First-principles data

At the HSEsol level, the (100) face of SrFeB in P4/nmm, #129 (slab thickness = 9.2 Å) (remark: doubtful: it includes the strain energy of another functional's geometry) shows an E_surf of 1.31 J m-2. At the PET-OMAD-S (machine-learned potential) level, the (001) face of W2Mo in Cmcm, #63 (slab thickness = 11.1 Å) shows an E_surf of 3.33 J m-2. At the LDA level, the (110) surface of Ba2Ta2O7 in C2/m (12.4 Å film) (remark: doubtful: it includes the strain energy of another functional's geometry) shows an E_surf of 0.56 J m-2. At the MACE-MPA-0 (machine-learned potential) level, the (10-10) surface of Y2ScGa6 in P6/mmm (6.3 Å film) shows an E_surf of 1.14 J m-2. At the PBEsol level, the (10-10) face of CsCaI3 in R-3c, #167 (slab thickness = 10.0 Å) shows an E_surf of 0.19 J m-2. At the optB88-vdW level, the (100) face of LaIr2Ge2 in P4/nmm, #129 (slab thickness = 6.4 Å) (remark: doubtful: it includes the strain energy of another functional's geometry) shows an E_surf of 1.39 J m-2. At the EAM (force field) level, the (001) face of TaW2Mo8 in C2/m, #12 (slab thickness = 17.8 Å) shows an E_surf of 2.91 J m-2. According to PBEsol, the (110) surface of Zr4TiZn in P4/mmm (4.4 Å film) has an E_surf of 1.57 J m-2. According to PBEsol, the (010) face of Sr2AgZn in Amm2, #38 (slab thickness = 6.8 Å) has an E_surf of 0.62 J m-2. According to MACE-MPA-0 (machine-learned potential), the (10-11) surface of Nb2Co3Zn2 in R-3m (10.7 Å film) has an E_surf of 2.17 J m-2. According to r2SCAN+SOC, the (110) surface of Sc2Cu2Sn in Cmmm (15.8 Å film) has an E_surf of 1.56 J m-2. According to r2SCAN+SOC, the (11-20) face of AgCu6 in R-3, #148 (slab thickness = 3.4 Å) (remark: doubtful: it includes the strain energy of another functional's geometry) has an E_surf of 1.60 J m-2. At the r2SCAN+rVV10 level, the (001) face of CrNi2 in I4/mmm, #139 (slab thickness = 21.3 Å) (remark: doubtful: it includes the strain energy of another functional's geometry) shows an E_surf of 2.80 J m-2. According to HSE06, the (100) face of Y2ScIn2 in P4/mbm, #127 (slab thickness = 7.8 Å) (remark: doubtful: it includes the strain energy of another functional's geometry) has an E_surf of 1.42 J m-2. At the HSE06 level, the (101) surface of Ca5Zn4Ga in P4/mmm (3.5 Å film) (remark: doubtful: it includes the strain energy of another functional's geometry) shows an E_surf of 0.82 J m-2. According to r2SCAN, the (10-10) face of Ni2Zn2Ge in P-3m1, #164 (slab thickness = 13.6 Å) has an E_surf of 1.72 J m-2. According to LDA, the (110) face of Mg4Ga2N in I4_1/amd, #141 (slab thickness = 6.0 Å) (remark: doubtful: it includes the strain energy of another functional's geometry) has an E_surf of 1.21 J m-2. At the r2SCAN level, the (100) face of YbNi2Si2 in I4/mmm, #139 (slab thickness = 5.8 Å) (remark: doubtful) shows an E_surf of 1.77 J m-2. At the mBEEF level, the (001) face of Y2Al in Pnma, #62 (slab thickness = 4.7 Å) (remark: doubtful: it includes the strain energy of another functional's geometry) shows an E_surf of 1.19 J m-2. At the LDA level, the (110) face of TaRu in Cmmm, #65 (slab thickness = 9.0 Å) (remark: doubtful: it includes the strain energy of another functional's geometry) shows an E_surf of 2.48 J m-2. At the HSE06 level, the (110) face of Heusler TiPd2Al in Fm-3m, #225 (slab thickness = 19.7 Å) (remark: doubtful: it includes the strain energy of another functional's geometry) shows an E_surf of 1.54 J m-2. According to PBEsol+U, the (010) face of Na2AuCoO4 in Amm2, #38 (slab thickness = 3.6 Å) (remark: not the ground state; doubtful: it includes the strain energy of another functional's geometry) has an E_surf of 0.07 J m-2. At the r2SCAN level, the (11-20) face of Ge4C in R-3m, #166 (slab thickness = 3.7 Å) shows an E_surf of 0.64 J m-2. According to PET-OMat-S (machine-learned potential), the (10-10) face of MgCuP in P6_3mc, #186 (slab thickness = 10.2 Å) has an E_surf of 0.86 J m-2.